{"compound": "AuK2Br4", "space_group": "P4/mmm", "system": "calcium at the potassium position, on 1 of 8 sublattice sites", "method": "HSE06 hybrid DFT", "substitution energy [eV]": -1.70}
{"compound": "BiCd2YO6", "space_group": "R3", "system": "neutral cadmium vacancy defect (site 2 of 2), 30-atom cell, μ_i = μ_i(pure element)", "method": "vdW-DF2", "remark": "doubtful: it includes the strain energy of another functional's geometry", "defect formation enthalpy ΔH_f [eV]": 5.15}
{"compound": "FePd2Ni7", "space_group": "P2/m", "system": "Co substituting for Pd, 1 in 6", "method": "DFT (PBEsol)", "substitution energy [eV]": -0.11}
{"compound": "LaScPd2", "space_group": "P4/mmm", "system": "neutral La-on-Pd antisite, 32-atom cell", "method": "r2SCAN meta-GGA", "mean density of states in a window of roughly ±0.4 eV centred on E_F [states/eV per atom]": 0.833}
{"compound": "Ge3Bi12Si2Te19", "space_group": "Cm", "system": "small pair separation", "method": "MS0", "remark": "doubtful: it includes the strain energy of another functional's geometry", "pair interaction energy E_int (negative values indicate attraction) [eV]": -0.960}
{"compound": "CrSnInF6", "space_group": "P3", "method": "HSE06 hybrid DFT", "largest local spin magnetic moment μ_spin [Bohr magnetons]": 2.873}
{"compound": "Ru2YCP", "space_group": "Cmcm", "system": "(100) facet, slab thickness = 7.5 Å", "method": "optB88-vdW", "mean density of states in a window of roughly ±0.2 eV centred on E_F [states/eV per atom]": 0.714}
{"compound": "rock-salt zirconium carbide", "space_group": "Fm-3m", "system": "germanium at the carbon position, on 1 of 16 sublattice sites", "method": "HSE06 hybrid DFT", "mean density of states in a window of roughly ±0.4 eV centred on E_F [states/eV per atom]": 0.119}
{"compound": "AlGaNAs", "space_group": "Cm", "system": "neutral aluminum-on-arsenic antisite defect (next to 1 Al and 3 Ga), 36-atom cell, μ_i = μ_i(pure element)", "method": "MACE-MPA-0 (machine-learned potential)", "remark": "doubtful: it relaxed to a cell whose proportions differ from the given one's by over 8%", "defect formation enthalpy ΔH_f [eV]": 0.82}
{"compound": "CoAuS2", "space_group": "P2/c", "system": "mercury at the gold position, on 1 of 8 sublattice sites", "method": "r²SCAN+SOC", "remark": "doubtful: it includes the strain energy of another functional's geometry", "substitution energy [eV]": 0.28}
{"compound": "Zn4Hg2S3Se3", "space_group": "P1", "system": "aluminum at the zinc position (site 2 of 4), on 1 of 8 sublattice sites", "method": "N12", "remark": "doubtful: it includes the strain energy of another functional's geometry", "substitution energy [eV]": 0.72}
{"compound": "InTi2N MAX phase", "system": "magnesium at the titanium position, on 1 of 16 sublattice sites", "method": "SevenNet-0 (machine-learned potential)", "substitution energy [eV]": 1.60}
{"compound": "BiNa2SbO4", "space_group": "C2", "system": "fluorine at the oxygen position (3-fold site), on 1 of 16 sublattice sites", "method": "HSE06 hybrid DFT", "remark": "doubtful: it includes the strain energy of another functional's geometry", "substitution energy [eV]": -0.37}
{"compound": "MoW2S4Te2", "system": "neutral tellurium-on-sulfur antisite defect (site 4 of 4) in a sheet, 27-atom supercell", "method": "HSEsol", "calculated largest energy gap near the Fermi level [eV]": 1.944, "calculated E_LUMO − E_HOMO [eV]": 1.944}
{"compound": "Si2CGe", "space_group": "Pmc21", "system": "lead at the silicon position (site 1 of 4), on 1 of 16 sublattice sites", "method": "HSE06 hybrid DFT", "remark": "doubtful: the cell, or its vacuum, may be too small for this result", "mean density of states in a window of roughly ±0.4 eV centred on E_F [states/eV per atom]": 0.068}
{"compound": "Al6OsReU4", "space_group": "P-3m1", "method": "DFT (PBEsol)", "atomic volume [Å3/atom]": 17.6}
{"compound": "InScLuF7", "space_group": "Immm", "method": "r2SCAN meta-GGA", "median photon energy of the optical transitions [eV]": 9.258, "enthalpy of mixing ΔH_mix from the Cmmm end members Sc2InF7 and Lu2InF7 [meV atom⁻¹]": 1.141}
{"compound": "Zn2CdSeTe2", "space_group": "I-4m2", "method": "PET-OMat-S (machine-learned potential)", "atomic volume [Å3/atom]": 29.6}
{"compound": "MnGaSn", "space_group": "I4/mmm", "method": "DFT-LDA", "net magnetic moment μ [Bohr magnetons per atom]": 0.64}
{"compound": "YMg2Sr", "space_group": "P4/mmm", "method": "BEEF-vdW", "mean density of states in a window of roughly ±0.4 eV centred on E_F [states/eV per atom]": 0.965}
{"compound": "Sn2Si5C6Ge", "space_group": "R3m", "method": "HSE06 hybrid DFT", "heat of formation [eV/atom]": 0.33}
{"compound": "Zn4Ag3Pt", "space_group": "P4/mmm", "system": "(110) facet, slab thickness = 10.2 Å", "method": "r2SCAN meta-GGA", "surface energy per unit area [J/m^2]": 1.18}
{"compound": "In2Au", "space_group": "Fm-3m", "system": "arsenic at the gold position, on 1 of 8 sublattice sites", "method": "MACE-MPA-0 (machine-learned potential)", "substitution energy [eV]": 0.72}
{"compound": "B-type scandium oxide", "space_group": "C2/m", "experiment": "Sc2O3 (Ia-3): band gap = 6.0 eV (approximate)", "method": "r²SCAN0", "calculated largest energy gap near the Fermi level [eV]": 6.397, "calculated E_LUMO − E_HOMO [eV]": 6.397}
{"compound": "AuMgBa", "space_group": "P31m", "method": "DFT (PBEsol)", "mean density of states in a window of roughly ±0.4 eV centred on E_F [states/eV per atom]": 0.662}
{"compound": "Ti10Ge7", "space_group": "P-31m", "method": "HSE03", "mean density of states in a window of roughly ±0.4 eV centred on E_F [states/eV per atom]": 0.559}
{"compound": "RuTaO4", "space_group": "I41md", "system": "(100) facet, slab thickness = 10.2 Å", "method": "DFT (PBEsol)", "mean density of states in a window of roughly ±0.2 eV centred on E_F [states/eV per atom]": 0.483, "degree of spin polarisation around E_F [%]": -20.58, "largest local spin magnetic moment μ_spin [Bohr magnetons]": 0.411}
{"compound": "trirutile nickel tantalate", "system": "phosphorus at the nickel position, on 1 of 4 sublattice sites", "method": "r2SCAN meta-GGA", "cell parameter a [Å]": 4.759, "c-axis lattice parameter [Å]": 9.150, "mean dopant–neighbour distance over the 6 closest atoms [Å]": 2.134, "relative variation of the volume per atom [%]": 2.067}
{"compound": "WHfO4", "space_group": "P4/nmm", "system": "(100) facet, slab thickness = 5.3 Å", "method": "PET-OMat-S (machine-learned potential)", "remark": "doubtful: the cells may differ in a second way, such as a distortion that only some of them made, so their differences needn't come from the stated change", "surface energy per unit area [J/m^2]": 1.72}
{"compound": "ZrS3", "space_group": "P21/m", "system": "sheet, 1 layer", "method": "DFT-LDA", "valence band maximum below the vacuum level [eV]": 5.98}
{"compound": "Pt3Fe", "space_group": "I4/mmm", "system": "(100) facet, slab thickness = 3.9 Å", "method": "PBEsol+SOC", "net magnetic moment μ [Bohr magnetons per atom]": 1.06}
{"compound": "CrW2TaN4", "space_group": "P1", "method": "AM05", "mean density of states in a window of roughly ±0.4 eV centred on E_F [states/eV per atom]": 0.416, "largest local spin magnetic moment μ_spin [Bohr magnetons]": 1.865}